When Ru-doped Σ7 (321)[-111] symmetric tilt grain boundary in bcc Mo (substituting for Mo 2.0 Å from the boundary plane, one solute atom per 0.93 nm²) is calculated with r2SCAN meta-GGA (remark: this method missed its lab check), the segregation energy ΔE_seg from a bulk Mo substitutional site (negative if bound) is -0.47 eV.